Simulation summary

Within r²SCAN+rVV10, Cu$_{2}$TeBr$_{6}$ in R$\bar{3}$, rhombohedral is found to have a formation energy per atom of -0.57 eV/atom.
LaRh$_{3}$Al$_{2}$ in P6/mmm, hexagonal was studied in GGA-PBEsol (remark: without LO-TO splitting), where its maximum zone-center phonon frequency (no LO-TO splitting) equals 395 cm^-1.